Calculated properties

At the r2SCAN with half a core hole level, an O atom (neighbours Zn at 2.01 Å (which has 4 O), In at 2.13 Å (5 O), In at 2.15 Å (5 O), Zn at 2.16 Å (4 O); 2.31 Å from the defect) at an O vacancy (charge +2; the missing O was bonded to 2 In, 1 Ga and 1 Zn; nearest metals In at 2.3 Å, In at 2.3 Å, Zn at 2.5 Å, Ga at 2.9 Å and In at 3.3 Å) in amorphous In-Ga-Zn-O (In:Ga:Zn = 5:1:3) (remark: such values missed their lab check; a learned potential made the glass; the structure isn't a minimum in HSE06; includes a lasting rearrangement of the glass) shows an O K-edge XANES onset shift (same atom, with defect minus without) of -0.98 eV and an O K-edge XANES centroid shift (same atom, with defect minus without) of 0.08 eV.
At the LAK with a full core hole on r2SCAN geometries level, an O atom (neighbours Ga at 1.82 Å (which has 4 O), Zn at 1.98 Å (5 O), In at 2.14 Å (4 O); 2.4 Å from the defect) at an O vacancy (charge 0; the missing O was bonded to 1 In and 2 Ga; nearest metals Ga at 1.6 Å, In at 1.7 Å, Ga at 2.5 Å, Zn at 3.0 Å and Ga at 3.5 Å) in amorphous InGaZnO4 of low density (5.53 g/cm³) (remark: such values missed their lab check; a learned potential made the glass) shows an O K-edge XANES onset shift (same atom, with defect minus without) of 0.01 eV and an O K-edge XANES centroid shift (same atom, with defect minus without) of -0.04 eV.
At the r2SCAN with half a core hole level, an O atom (of a hydroxyl; neighbours In at 2.13 Å (which has 5 O), In at 2.16 Å (6 O); H at 0.973 Å; 0.97 Å from the defect) at interstitial H (charge +1; as a hydroxyl; nearest metals In at 2.6 Å, In at 2.7 Å, Ga at 2.9 Å, In at 3.0 Å and Ga at 3.1 Å) in amorphous In-Ga-Zn oxide (In:Ga:Zn = 3:1:2) (remark: such values missed their lab check; a learned potential made the glass) shows an O K-edge XANES onset shift (same atom, with defect minus without) of 2.29 eV and an O K-edge XANES centroid shift (same atom, with defect minus without) of 1.24 eV.
According to r2SCAN with a full core hole, an O atom (neighbours Ga at 1.87 Å (which has 4 O), Zn at 1.96 Å (4 O), Zn at 1.99 Å (4 O), Zn at 2.12 Å (4 O); 3.94 Å from the defect) at an O vacancy (charge +2; the missing O was bonded to 2 In and 2 Zn; nearest metals In at 2.0 Å, Zn at 2.4 Å, In at 2.5 Å, Zn at 3.2 Å and Zn at 3.3 Å) in amorphous In-Ga-Zn-O (In:Ga:Zn = 1:1:2) (remark: such values missed their lab check; a learned potential made the glass; includes a lasting rearrangement of the glass) has an O K-edge XANES onset shift (same atom, with defect minus without) of 0.35 eV and an O K-edge XANES centroid shift (same atom, with defect minus without) of -0.21 eV.